First-principles data

Task: estimate the MACE-MPA-0+D3(BJ) (machine-learned potential) result for Ga3Te2Se (Cm).
Answer: isotropic shear modulus μ (Hill approximation) 16.08 GPa, Hill Young's modulus EH 40.37 GPa and ν_VRH 0.255

Q: What does DFT-HSE06 give for ZrSnS₂Se₂ (Pm, monoclinic)?
A: The calculated minimum direct band gap is 1.198 eV.

Task: estimate the DFT (LDA) result for Ti₂N₂ClBr (Pmm2, orthorhombic).
Answer: electron effective mass m* 0.27 m_e

Task: estimate the PBE+D3(BJ) result for PbZnSeTe (R3m, rhombohedral).
Answer: calculated band-gap energy 0.57 eV

Q: What does DFT-PBEsol give for Ag incorporated on the Ir sublattice in LaIrSi₃ (I4mm, tetragonal) (1 of 5 replaced)?
A: The substitutional energy is 2.53 eV.

Task: estimate the DFT-PBE result for a neutral vacant Ca site in CaNi₂Si₂ (I4/mmm, tetragonal) (25-atom host supercell).
Answer: avg. 1NN radial relaxation around the defect (+ outward, − inward) -0.009 angstrom and largest displacement of a host atom 0.032 angstrom

Q: What does DFT-PBE give for ordered Mg₀.₅Cd₀.₅Se(010) surface (Pmn2₁, orthorhombic) (8.5 Å thick)?
A: The electron affinity χ is 3.96 eV.

Q: What does optB88-vdW give for a neutral Mo-on-Ta antisite defect in TaMoS₂Se₂ (P3m1, trigonal) (biaxially strained by -1.5% in the (0001) plane, cell of 24 atoms)?
A: The DOS within ~0.4 eV of EF is 0.311 states/eV per atom.